Computed values

- bcc Na (110) deposited on orthorhombic Pd7Se4 (010), coincidence cell 3: r2SCAN+rVV10 shortest interatomic distance across the interface 2.63 Å
- R32 Ni3S2(10-11) on I41/a BaMoO4(001): r2SCAN+rVV10 (remark: this method failed a lab check: work of separation) work of separation 0.816 J/m²
- bcc Nb (110) on top of rhombohedral CaCO3 (0001): r2SCAN+rVV10 with HSE06 band edges (remark: this method failed a lab check: a barrier's change between two metals on one substrate) n-type Schottky barrier height 2.38 eV, p-type Schottky barrier height 4.75 eV
- SnS/MoSSe heterobilayer: r2SCAN+rVV10 binding energy per unit area 19.4 meV Å⁻², separation between the two sheets 3.41 Å, interface dipole energy -0.0603 eV